Simulation summary

Formula & Symmetry & Case & Functional & Remark & Result \\
\hline
Li$_2$MgGeSe$_4$ & I-4 & - & GGA-PBEsol & - & atomic volume 24 Å³/atom \\
AlB$_3$As$_4$ & R3m & in the unit cell of AlB$_3$P$_4$ & r²SCAN & - & mean density of states in a window of roughly ±0.2 eV centred on E$_F$ 0.087 states/eV per atom \\
PdPt$_4$Ag$_4$ & I4/mmm & - & EAM (force field) & - & Debye characteristic temperature from elastic data 254.2 K \\
ordered Mg$_{0.5}$Zn$_{0.5}$Zr$_3$O & Fm-3m & - & BEEF-vdW & - & mean density of states in a window of roughly ±0.4 eV centred on E$_F$ 0.974 states/eV per atom; shear modulus (VRH average) 14.21 GPa; Young's modulus (Voigt–Reuss–Hill average) 41.02 GPa; highest Γ-point phonon frequency of the simulation cell 471.2 cm^-1; Poisson's ratio from the Hill-averaged bulk and shear moduli 0.444; longitudinal sound speed in the polycrystalline material 4.780 km s⁻¹ \\
Ba2Ca4P2SbAs & I4mm & - & DD-PBE0 & - & calculated minimum vertical band gap 2.721 eV \\
AlGa3P3Sb & P3m1 & - & HSE & - & effective mass of electrons 0.20 m_e \\
CaYPt$_4$In$_2$ & P-6m2 & - & r2SCAN+SOC & - & atomic volume 20 Å³/atom \\
Fe$_3$As$_2$ & P-3m1 & in the unit cell of Ru$_3$As$_2$ & GGA-PBEsol & doubtful & net magnetic moment μ 0.2 μB/atom \\
MgHfPtZn & F-43m & - & PET-OMat-S (machine-learned potential) & - & bulk elastic modulus 124 GPa \\
Zr$_3$S$_3$Se$_2$Te & Cm & - & rVV10 & - & bulk elastic modulus 33 GPa \\
Li$_2$MgSnSe$_3$S & P1 & - & HSE & - & ΔE$_f$ -1.1 eV/atom \\
HgSiF6 & R-3 & - & LDA & - & atomic volume 12 Å³/atom \\
YGaF$_6$ & Fm-3m & (001) in-plane biaxial strain of +2% & GGA-PBEsol & - & static dielectric constant ε$_0$ 7 \\
Ti3TeO5 & P31m & - & SevenNet-0+D3(BJ) (machine-learned potential) & - & lowest zone-center optical phonon frequency (negative if imaginary) 92.44 cm^-1 \\
Li$_2$AgAs & P6$_3$/mmc & - & HSE & - & elastic constant C$_{33}$ 87.54 GPa; elastic constant C$_{44}$ 17.46 GPa; Poisson's ratio from the Hill-averaged bulk and shear moduli 0.280; longitudinal sound speed in the polycrystalline material 4.144 km s⁻¹; aggregate shear-wave velocity V$_S$ 2.291 km s⁻¹; Debye characteristic temperature from elastic data 295.0 K \\
ScFBrI & R3m & - & rVV10 & without LO-TO splitting & highest-frequency Γ mode without LO–TO splitting 308 cm^-1 \\